| formula | case | theory | remark | result |
|---|---|---|---|---|
| freestanding ZrO2 membrane with (011) faces and 8 cation layers, derived from the polar oIII polymorph (Pca2_1) | polar axis along c, 3 H2O adsorbed on each surface and 1 H⁺ transferred from the positive to the negative surface per 38 Å² cell | r2SCAN on r2SCAN+rVV10 geometries | not checked against measurements; rough, as the bare film leaves this phase | reaction energy per cell of the bare film taking up H2O (negative when exothermic) -6.875 eV |
| freestanding Hf0.5Zr0.5O2 membrane with (001) faces and 6 cation layers, derived from the polar oIII polymorph (Pca2_1) | polar axis c, Hf and Zr in alternate planes, at +3% biaxial strain, with 1 × (OH⁻ added on the positive face and H⁺ added on the negative face) per 28 Å² cell | HSE06 on r2SCAN+rVV10 geometries | not checked against measurements; includes the effect of the field from its faces' net charge; rough, as the bare film leaves this phase | energy of reaction of the pristine film with H2O, per charge pair formed on its faces (negative if exothermic) -0.156 eV |
| a free-standing (110) film of 6 cation layers cut from tetragonal (P42/nmc) HfO2 | indexed on a 3.6 × 3.6 × 5.2 Å cell, with 2 HF taken up on each face per 26 Å² cell | PBEsol on r2SCAN+rVV10 geometries | not checked against measurements; it may have no barrier to the lower form; the bare film was held to its symmetry; only metastable | adsorption energy per HF relative to the bare film (negative if favorable) -2.373 eV |